Calculated properties

compound & space group & system & method & remark & result \\
\hline
cubic yttrium sesquioxide & Ia$\bar{3}$, #206 & Al substituting for Y, charge +1, spin 1/2, on the Y site with 6 O at a mean 2.28 Å, about C1 symmetry, nucleus: O with 3 Y at 2.23 to 2.34 Å, with the most spin & HSE06 & - & PAW-sphere p spin population of the atom 0.649 electrons \\
InAlP2 & P-4m2 & Co on In's site & r2SCAN & - & distance between Co and its nearest neighbor P in the -2 charge state 2.30 Å; off-center displacement of Co (charge state -2) 0.12 Å \\
thermal ALD process for HfN with HfI$_{4}$ as the first precursor and N$_{2}$H$_{4}$ as the second reactant on Hf- and N-co-terminated HfN(100) & - & doses: 10 Pa for 2 s then 100 Pa for 10 s, with 5 s purges & a mean-field microkinetic model on rev-vdW-DF2 (worse than guessing on published processes) & this model missed its lab check; the model lacks some of a nitride's states, so a lack of growth may be false; saturation is unsure, as dense layers rebuild the surface; no growth of HfN; that may be false, as this functional puts deposition too far uphill & net Hf deposition per ALD cycle at 100 °C 0.00 atoms/nm²; net N deposition per ALD cycle at 100 °C 0.00 atoms/nm²; net Hf deposition per ALD cycle at 200 °C 0.00 atoms/nm²; net N deposition per ALD cycle at 200 °C 0.00 atoms/nm²; net Hf deposition per ALD cycle at 300 °C 0.0085 atoms/nm²; net N deposition per ALD cycle at 300 °C 0.011 atoms/nm² \\
lone Br atom on unsupported graphene having a 21.8° tilt boundary of pentagon-heptagon defects & - & - & rev-vdW-DF2 on r²SCAN+rVV10 geometries & barely checked against measurements; a lower site may be missing & atomic binding energy at the strongest binding site (free-atom reference, exothermic positive) 0.90 eV; adsorption energy referenced to ½ Br$_{2}$, at the deepest site 0.33 eV; ΔE$_{trap}$ at the deepest site (relative to a pristine-sheet adatom, negative if trapped) -0.04 eV \\
reaction MoF5(g) + 17/4 SiH4(g) → MoSi2(s) + 1/4 SiF4(g) + 2 SiF2(g) + 17/2 H2(g) & - & - & optB88-vdW//rev-vdW-DF2 & this method missed its lab check, putting depositions too far uphill & E$_{elec}$(products) − E$_{elec}$(reactants) -4.07 eV; Gibbs free energy of reaction at 200 °C and 1 bar partial pressure of each gas -7.23 eV; Gibbs free energy of reaction at 300 °C and 1 bar partial pressure of each gas -7.82 eV; Gibbs free energy of reaction at 400 °C and 1 bar partial pressure of each gas -8.43 eV \\
one indium atom incorporated on the aluminum sublattice of RuAl at 4.2 Å below the Al/Ru-terminated (110) face & - & - & RPBE on rescaled rev-vdW-DF2 geometries & the same calculation in rev-vdW-DF2 missed its lab check on pure metals & substitution energy of In for Al (In referenced to gas-phase InH$_{3}$ minus 3/2 H$_{2}$, Al to solid Al) 0.43 eV \\
bare TiN(100) & - & Ga atom (in ClGa; bonded to Cl) of reacted GaCl3 (split into ClGa (on Ti) and 2 × Cl (on Ti)), coverage 0.86 per nm² & r²SCAN+rVV10 & other products may be lower & d(Ga–Cl) 2.51 Å; height relative to the topmost heavy atom of the surface before adsorption 3.9 Å \\
protolytic cleavage of a ligand from InCl$_{3}$ by CH$_{3}$C(O)OH yielding In(CH$_{3}$C(O)O)Cl$_{2}$ and HCl in the gas phase & - & - & transition-state theory with Eckart tunneling on ωB97M-V//ωB97X-D3(BJ) & this method missed its lab check on rates; overstated, as the saddle lies below the reactants & log₁₀ reaction probability per collision (100 °C, high-pressure limit) -3.7; log₁₀ reaction probability per collision (200 °C, high-pressure limit) -4.0; log₁₀ reaction probability per collision (300 °C, high-pressure limit) -4.1; log₁₀ reaction probability per collision (400 °C, high-pressure limit) -4.2 \\
alpha-quartz silicon(IV) oxide & P3$_{2}$21, #154 & Au substituting for Si, ground-state configuration in each charge state & HSE06 & not checked against measurements & defect relaxation volume in charge state +1 at E$_{F}$ = E$_{VBM}$ 16.5 Å^3; charge-state +1 relaxation volume, Fermi level pinned to the conduction band edge 33.3 Å^3 \\
Si–N bond cleavage in Si(NH$_{2}$)$_{3}$-NHBH$_{2}$ (a cluster model of SiBN) by HF$_{2}$⁻ in aqueous solution & - & extra explicit waters: 3, etchant: 1 M, mechanism: associative & ωB97M-V/C-PCM//B3LYP-D4 & this method missed its lab check & ΔG‡(TS1) vs. separated reactants (Si–F formation + H transfer, 25 °C) 59.2 kJ/mol; ΔG(INT) vs. separated reactants (adduct, 25 °C) 57.1 kJ/mol; Gibbs free energy ΔG at 25 °C of the second transition state, in which the Si–N bond breaks and H is transferred, referenced to infinitely separated reactants 76.2 kJ/mol \\
clean (0001) surface of Re & - & reaction W(CO)6 → W(CO)5* + CO* (dissociative adsorption), slab model with a 1.05 nm² lateral cell & r²SCAN+rVV10 & not checked against measurements & energy of adsorption before reaction, with negative values for bound states -3.68 eV; energy of the product relative to the separated reactants -3.68 eV; reaction energy relative to the separated reactants, product at the best site found -4.48 eV \\
otherwise H-terminated Si(110) & - & loss peak (mostly the Si-H stretch of SiH bonded to three Si) in the infrared difference spectrum (after less before, reacting groups only, field normal to the surface, 20 cm-1 line width) of the step SiH3* → SiH* + H2(g) (at two bonded surface atoms (Si-SiH3 and Si-H)), computational cell 1.3 nm² in area & r²SCAN+rVV10 & not checked against measurements; the product may have lower forms & IR band strength lost per cell, taken as that of one line with the same peak amplitude 8.3 km/mol \\
beta-trisilicon tetranitride & - & Ge–Ge defect pair ($\mathrm{Ge_{Si}}$–$\mathrm{Ge_{Si}}$), total spin moment of 0 μB in the 0 charge state and 1 μB in the -1 charge state & DD-r²SCAN & one charge is never the lowest (negative U); the pair isn't bound at some charges; such values missed their lab check & vertical optical ionization energy, electron to the conduction band, initial charge state -1 2.60 eV; vertical emission energy for radiative hole capture at charge state -1 4.36 eV \\
monoclinic (P21/c) Hf0.5Zr0.5O2 with Ga on 9.38% of the cation sites and P on 9.38% of the cation sites & - & stress-free, one quasi-random Hf13Zr13Ga3P3O64 cell & r²SCAN+rVV10 & not checked against measurements & average ion-clamped dielectric constant ε$_{∞}$ 4.44 \\
rutile (titanium(IV) oxide) & - & Os substituting for Ti, charge +2, spin 1, about C2h symmetry, nucleus: O with 1 Os at 1.90 Å and 2 Ti at 2.07 Å, 1.9 Å from the atom with the most spin, mean of 2 alike & r²SCAN on HSE06 geometries & - & ¹⁷O quadrupole coupling constant -3.00 MHz; Voronoi spin population of the atom 0.061 electrons \\
Zn on Si's site near the interface of pseudomorphic Si0.75Ge0.25 on Si(001) & - & 2.0 Å into the Si from interface 1, Si coordination 4 & HSE06 & one site in one model; this method missed its lab check & E$_{T}$,vert(-1→-2) − E$_{V}$(Si$_{0.75}$Ge$_{0.25}$) 0.54 eV; E(q = -2, geometry of q = -1) − E(q = -2, relaxed geometry) 0.13 eV; E$_{T}$,vert(-2→-1) − E$_{V}$(Si$_{0.75}$Ge$_{0.25}$) 0.29 eV; E(q = -1, geometry of q = -2) − E(q = -1, relaxed geometry) 0.12 eV; ΔQ between the relaxed geometries of charge states -1 and -2 1.8 amu^½ Å \\
the reaction Rh(acac)(cod)* → Rh(CH3C(O)CHC(CH2)O)(cod)* + H* on Rh(211) precovered with 7.9 O per nm² & - & 1.78 nm² cell, acac: acetylacetonate, cod: 1,5-cyclooctadiene & harmonic transition-state theory on r²SCAN+rVV10//rev-vdW-DF2 & the same calculation in rev-vdW-DF2 missed its lab check on clean surfaces' barriers; the slab's lower magnetic state isn't used; may be too fast, as any rise to the separated fragments isn't counted & log10 of the reactive sticking coefficient at 300 °C, neglecting site blocking by the layer -0.7 \\
a-InGaZnO (In:Ga:Zn = 1:1:2) & - & Zn atom (bonded to 5 O; 3.50 Å from the defect) at an O vacancy (charge +2; the missing O was bonded to 2 In and 2 Zn; nearest metals Zn at 1.8 Å, In at 2.3 Å, In at 2.3 Å, Zn at 2.8 Å and Ga at 3.3 Å) & r2SCAN & not checked against measurements; a learned potential made the glass; without the cell's charged background, about 0.2 eV higher per unit of positive charge; with the core hole its sign may differ & initial-state ΔBE(Zn 1s) vs. the Zn mean in the defect-free film 0.14 eV; initial-state ΔBE(Zn 1s) vs. the same atom without the defect 0.40 eV \\
amorphous GaZnO_x (Ga/Zn = 1/5) & - & O atom (neighbours Ga at 1.88 Å (which has 4 O), Zn at 1.96 Å (4 O), Zn at 2.09 Å (4 O), Zn at 2.18 Å (4 O); 2.66 Å from the defect) at an O vacancy (charge +2; the missing O was bonded to 1 Ga and 2 Zn; nearest metals Zn at 2.3 Å, Zn at 2.6 Å, Zn at 2.7 Å, Zn at 2.7 Å and Ga at 3.1 Å) & r²SCAN with half a core hole & such values missed their lab check; a learned potential made the glass; includes a lasting rearrangement of the glass & ΔE$_{onset}$ (O K-edge XAS, relative to the same atom without the defect) -0.22 eV; ΔE$_{centroid}$ (O K-edge XAS, relative to the same atom without the defect) 0.14 eV \\
(010) 180° domain wall in orthorhombic Pca21 Hf$_{0.806}$Ti$_{0.194}$O$_{2}$ & - & wall type with unswitched tetragonal distortion and zero relative shift of the polar layers, one random distribution of the cations, 216 sites in the model & r²SCAN+rVV10 & - & monodomain lattice parameter a 5.215 Å; lattice constant b (of a single domain) 4.957 Å; unit-cell parameter c in the single-domain state 5.002 Å \\
4H-carborundum & P6$_{3}$mc, #186 & La substituting for Si, 4H polytype, quasi-cubic Si site, q = 0, spin moment 1 μ$_{B}$, defect density 1e20 cm⁻³ & r²SCAN + T-matrix and Boltzmann transport & this method missed its lab check; leaves out scattering by the defect's spin or reorientation & average inverse relaxation time for phonon-defect scattering at 2 THz (mass term only) 1.5 ns⁻¹; average inverse relaxation time for phonon-defect scattering at 3 THz (mass term only) 13 ns⁻¹; average inverse relaxation time for phonon-defect scattering at 4 THz (mass term only) 120 ns⁻¹; average inverse relaxation time for phonon-defect scattering at 6 THz (mass term only) 240 ns⁻¹; average inverse relaxation time for phonon-defect scattering at 8 THz (mass term only) 70 ns⁻¹; average inverse relaxation time for phonon-defect scattering at 12 THz (mass term only) 65 ns⁻¹ \\
H loss from SiH$_{3}$Cl* to give SiH$_{2}$Cl* and H* on the Si-terminated (110) facet of Mo$_{3}$Si already carrying 8.9 Si adatoms per nm² & - & slab area 1.35 × 10⁻¹⁴ cm² per cell & RPBE//rev-vdW-DF2 & not checked against measurements & energy of reaction with all species adsorbed separately -0.64 eV \\
germanium & - & N–vacancy defect pair ($\mathrm{N_{Ge}}$–$\mathrm{Vac_{Ge}}$), at the measured lattice, charge -2, spin 1/2, about Cs symmetry, nucleus: Ge with 4 Ge at 2.45 to 2.47 Å, 4.28 Å from the atom with the most spin, mean of 2 alike & PBEsol on HSE06 geometries & probably depends on the cell's size; sensitive to the k-mesh; the isotropic part lacks core polarization & isotropic ⁷³Ge hyperfine constant -4.74 MHz; anisotropic ⁷³Ge hyperfine coupling constant b (A∥ = a + 2b) -1.20 MHz \\
amorphous In2O3 & - & In atom (bonded to 4 O; 3.37 Å from the defect) at an O vacancy holding one H (charge +1; as H on metal; the missing O was bonded to 4 In; nearest metals In at 2.1 Å, In at 2.1 Å, In at 2.4 Å, In at 2.5 Å and In at 3.5 Å) & LAK on r²SCAN geometries & such values missed their lab check, which had only other elements; a learned potential made the glass & quadrupole coupling constant C_Q of ¹¹⁵In 267 MHz \\